Formula & Space group & Method & Remark & Mixing energy relative to Ba2SrNBi and Ba2CaNBi in the P4/mmm structure [meV/atom] \\
\hline
orthorhombic ordered Ba2Sr0.5Ca0.5NBi & Cmmm, orthorhombic & DFT-HSE06 & doubtful: it includes the strain energy of another functional's geometry & -2.980 \\